According to a mean-field microkinetic model on rev-vdW-DF2 (worse than guessing on published processes), thermal atomic layer deposition of Ir on the (211) face of iridium by successive exposures to dicarbonyl(cyclopentadienyl)iridium(I), O$_3$ and H$_2$ (doses: 10 Pa for 2 s then 100 Pa for 10 s then 100 Pa for 10 s, with 5 s purges) (remark: this model missed its lab check; every site acts as a step edge in the model; the precursor already loosens a ligand as it lands; the model has no sink for the precursor's carbon, so any that stays limits growth; by-products leave only because the model's crowding weakens their binding; self-limited growth; the outcome rests on a by-product's vapour pressure, which is very unsure) has a net Ir growth per cycle (400 °C) of 1.5 atoms/nm².